r2SCAN+rVV10 run on Pd(001) on Al2O3(100) (β-gallia structure) finished: interfacial separation = 2.37 Å
r2SCAN+rVV10 run on Re(0001) bonded to LaInO3(001) finished: interfacial separation = 1.19 Å
r2SCAN+rVV10 run on Ir(001) bonded to Ca-terminated CaSnO3(010) finished: interfacial separation = 2.46 Å
r2SCAN+rVV10 run on Hf(0001) bonded to CaF2(110) finished: interfacial separation = 2.32 Å
r2SCAN+rVV10 run on Ir(111) bonded to Nb2O5(100) finished: interfacial separation = 2.03 Å
r2SCAN+rVV10 run on Hf(0001) bonded to LiYF4(101) finished: interfacial separation = 1.66 Å
r2SCAN+rVV10 run on W(110) bonded to ZnWO4(010) finished: interfacial separation = 1.65 Å
r2SCAN+rVV10 run on Rh(001) bonded to YAlO3(001) finished: interfacial separation = 1.89 Å
r2SCAN+rVV10 run on Ir(001) bonded to LaAlO3(11−20) finished: interfacial separation = 1.60 Å
r2SCAN+rVV10 run on Ni(001) on TaN(110) (rock salt structure) finished: interfacial separation = 1.94 Å
r2SCAN+rVV10 run on CuPd(110) on CuAlO2(01−12) (delafossite structure) finished: interfacial separation = 2.05 Å
r2SCAN+rVV10 run on Mo(110) bonded to rock salt-type TaN(110) finished: interfacial separation = 1.99 Å